According to HISS, Sn_Ga + H near the interface of amorphous HfO2 on amorphous InGa3Zn2O8 (a-InGa3Zn2O8 side of interface 1, d = 1.4 Å) (remark: one site in one model; one charge is only metastable; the passivant doesn't stay bonded at the defect; includes a wider rearrangement of the stack; the same calculation in HSE06 missed its lab check) has an ε(+2/+1) − E_VBM, a-InGa3Zn2O8 of 5.25 eV. According to HSE06 ΔSCF, an O atom (bonded to 2 Si at 1.64 to 1.66 Å with an angle of 145°; 1.7 Å from the defect's centre; 0.1 Å into the Si from the Si/SiO2 interface at the channel's upper face) at a Si dangling bond (backed by two Si and one O) (charge 0; spin moment 1 μB; 0.5 Å into the Si from the Si/SiO2 interface at the channel's upper face) in a stack of Si(001) channel with La-doped HfO2/SiO2 as gate dielectric (remark: atoms' shifts narrowly missed their lab check; one small model of the interface; the mean of any spin-split line; includes this model's interface dipole) has an O 1s core-level shift relative to the mean binding energy inside the defect-free amorphous SiO2 on the channel's upper face of -1.23 eV. At the harmonic transition-state theory on RPBE//rev-vdW-DF2 level, the reaction SiCl3I* → SiCl3* + I* on Si-terminated MnP-type RhSi(011) (axes b < a < c) (remark: only an estimate, as no saddle converged) shows a log10 kb (s⁻¹ per site, unit coverages) at 300 °C of 2.2 and a log₁₀ of the surface reaction probability per collision from the gas phase at 300 °C of -10.2. According to HSE06-D3(BJ)//r2SCAN+rVV10, the etch step (*Si)3Si• + BCl3(g) → (*Si)3SiCl + BCl2(g) (the dangling bond taking Cl from BCl3) on (111) surface of silicon with every outermost atom terminated by a single hydrogen atom (1.15 nm² surface cell) (remark: its k-points omit Γ, so the gap may be too wide) has an E_LUMO of the reacted slab (E_vac = 0, any gas product removed) of -3.65 eV.